| Formula | Symmetry | Functional | Result |
|---|---|---|---|
| terbium dialuminide | Fd-3m | r²SCAN | elastic modulus c11 189 GPa; elastic modulus c12 34.8 GPa; elastic modulus c44 58.6 GPa |
| Cs3Fe2I8 | C2/m | r2SCAN+U+rVV10 | computed band gap 0.00 eV |
| KMnSnCl5 | C2/c | r2SCAN+U+rVV10 shifted to the HSE06 gap | long-wavelength index of refraction 1.83; ε_inf 3.34; RI at 589 nm 1.89; double refraction at long wavelengths 0.026; 589 nm birefringence 0.028; Abbe number 19 |
| Ni3Cu2Ga2 | C2/m | r²SCAN | Im ε_inter at ħω = 3 eV 9.2; Im ε_inter at ħω = 5 eV 8.8 |